Simulation summary

- AlBi2Se4 in Pbam: MACE-MPA-0 (machine-learned potential) G_Hill 14.77 GPa, VRH Young's modulus 37.43 GPa, highest Γ-point phonon frequency of the simulation cell 253.2 cm-1, Poisson's ratio from the Hill-averaged bulk and shear moduli 0.267, longitudinal sound speed in the polycrystalline material 2.639 km/s, shear sound speed (polycrystalline) 1.487 km/s
- Ni2Pd3 in C2/c: MEAM (force field) G_Hill 56.25 GPa, VRH Young's modulus 153.5 GPa, Poisson's ratio from the Hill-averaged bulk and shear moduli 0.365, longitudinal sound speed in the polycrystalline material 4.954 km/s, shear sound speed (polycrystalline) 2.285 km/s, ΘD (elastic) 322.2 K
- Sn3As2S6 in P-3: DFT-PBEsol G_Hill 11.80 GPa, VRH Young's modulus 32.07 GPa, single-crystal elastic constant C11 50.72 GPa, single-crystal elastic constant C12 33.42 GPa, single-crystal elastic constant C13 27.83 GPa, single-crystal elastic constant C33 61.46 GPa
- MgBePb2P4 in I-4: DFT-r2SCAN G_Hill 33.65 GPa, VRH Young's modulus 85.47 GPa, single-crystal elastic constant C11 88.14 GPa, single-crystal elastic constant C12 48.03 GPa, single-crystal elastic constant C13 46.45 GPa, single-crystal elastic constant C33 99.56 GPa
- TlCd2AgS4 in I-42m: DFT-r2SCAN G_Hill 14.56 GPa, VRH Young's modulus 40.28 GPa, single-crystal elastic constant C11 68.52 GPa, single-crystal elastic constant C12 53.02 GPa, single-crystal elastic constant C13 52.09 GPa, single-crystal elastic constant C33 67.34 GPa
- AuCaAs in P63mc: DFT-PBEsol G_Hill 34.09 GPa, VRH Young's modulus 86.99 GPa, single-crystal elastic constant C11 164.8 GPa, single-crystal elastic constant C12 85.56 GPa, single-crystal elastic constant C13 28.07 GPa, single-crystal elastic constant C33 63.65 GPa
- TiSr6O8 in Fm-3m: rigid-ion Morse (force field) G_Hill 43.81 GPa, VRH Young's modulus 109.9 GPa, single-crystal elastic constant C11 147.6 GPa, single-crystal elastic constant C12 37.89 GPa, single-crystal elastic constant C44 37.66 GPa, Poisson's ratio from the Hill-averaged bulk and shear moduli 0.254
- Bi3Ac2Li4Rb2Sb in Cm: SevenNet-l3i5 (machine-learned potential) G_Hill 8.13 GPa, VRH Young's modulus 20.89 GPa, highest Γ-point phonon frequency of the simulation cell 296.2 cm-1, mixing enthalpy with respect to P-3m1 RbLi2AcBi2 and P-3m1 RbLi2AcSb2 -1.676 meV/atom, Poisson's ratio from the Hill-averaged bulk and shear moduli 0.284, longitudinal sound speed in the polycrystalline material 2.201 km/s
- Cu2AgMg in I4/mmm: PET-MAD-S 1.6 (machine-learned potential) G_Hill 44.23 GPa, VRH Young's modulus 114.3 GPa, single-crystal elastic constant C11 124.1 GPa, single-crystal elastic constant C12 71.53 GPa, single-crystal elastic constant C13 78.25 GPa, single-crystal elastic constant C33 120.8 GPa
- Sn2Cs2O3 in R-3m: SevenNet-0 (machine-learned potential) G_Hill 11.93 GPa, VRH Young's modulus 29.16 GPa, single-crystal elastic constant C11 58.83 GPa, single-crystal elastic constant C12 15.01 GPa, single-crystal elastic constant C13 2.14 GPa, single-crystal elastic constant C33 22.88 GPa
- Ni4Co4Mn in I4/mmm: MEAM (force field) G_Hill 78.99 GPa, VRH Young's modulus 208.8 GPa, single-crystal elastic constant C11 318.8 GPa, single-crystal elastic constant C12 114.4 GPa, single-crystal elastic constant C13 154.4 GPa, single-crystal elastic constant C33 270.8 GPa
- Co2PtAl3 in P2/m: PET-OMat-S (machine-learned potential) G_Hill 57.87 GPa, VRH Young's modulus 155.9 GPa, Poisson's ratio from the Hill-averaged bulk and shear moduli 0.347, longitudinal sound speed in the polycrystalline material 5.377 km/s, shear sound speed (polycrystalline) 2.602 km/s, ΘD (elastic) 372.6 K
- NiMoTi4 in P4/mmm: SevenNet-0 (machine-learned potential) G_Hill 33.11 GPa, VRH Young's modulus 92.37 GPa, single-crystal elastic constant C11 180.4 GPa, single-crystal elastic constant C12 121.3 GPa, single-crystal elastic constant C13 128.4 GPa, single-crystal elastic constant C33 205.0 GPa
- RhIrLa6O14 in C2/m: DFT-r2SCAN (remark: doubtful) G_Hill 60.68 GPa, VRH Young's modulus 156.5 GPa, mixing enthalpy with respect to Cmcm La3IrO7 and Cmcm La3RhO7 -10.26 meV/atom, Poisson's ratio from the Hill-averaged bulk and shear moduli 0.290, longitudinal sound speed in the polycrystalline material 5.392 km/s, shear sound speed (polycrystalline) 2.934 km/s
- ZnCd3Se4 in I-42m: PET-OMat-S (machine-learned potential) G_Hill 18.02 GPa, VRH Young's modulus 47.84 GPa, single-crystal elastic constant C11 60.85 GPa, single-crystal elastic constant C12 38.78 GPa, single-crystal elastic constant C13 39.01 GPa, single-crystal elastic constant C33 60.76 GPa
- ScSb3Se4TeS in Pm: PET-OMat-S+D3(BJ) (machine-learned potential) G_Hill 18.11 GPa, VRH Young's modulus 46.14 GPa, highest Γ-point phonon frequency of the simulation cell 259.3 cm-1, mixing enthalpy with respect to Pm ScSb3Se4Te2 and Pm ScSb3Se4S2 0.194 meV/atom, Poisson's ratio from the Hill-averaged bulk and shear moduli 0.274